When an O atom (bonded to 2 In and 1 Ga; 2.92 Å from the defect) at interstitial H (charge -1; as a hydroxyl; nearest metals In at 2.6 Å, Zn at 2.7 Å, In at 2.7 Å, Ga at 3.0 Å and Ga at 3.1 Å) in low-density amorphous InGaZnO4 (4.75 g/cm³) is calculated with DFT-r2SCAN (remark: not checked against measurements; a learned potential made the glass; metals trap two of the electrons, and in HSE06 such forms are almost never as stable as charge +1; without the cell's charged background, about 0.2 eV higher per unit of positive charge; with the core hole its sign may differ), the initial-state O 1s binding-energy shift (relative to its element's mean in the defect-free film) is -0.19 eV and the initial-state O 1s binding-energy shift (relative to the same atom without the defect) is -0.13 eV.